When perovskite (SrTiO$_3$)_8 containing 6 Sr-site Ba and 6 Ti-site Hf (one SQS cell, no residual stress, Cm, pseudocubic axes a ≤ b ≤ c, single domain, 0 K, strain held fixed) is calculated with PBEsol (remark: not checked against measurements; the cell is polar, so this may be a frozen ferroelectric's response; omits the quantum motion that keeps real SrTiO3 non-polar), the permittivity between fields of ±1 MV/cm (along b) is 64.8, the polarization induced by 1 MV/cm (along b, in the stiffer sense) is 5.27 μC/cm², the energy density stored at 1 MV/cm (along b, in the stiffer sense) is 2.55 J/cm³, the polarization induced by 1 MV/cm (along b, in the softer sense) is 6.02 μC/cm² and the energy density stored at 1 MV/cm (along b, in the softer sense) is 3.03 J/cm³.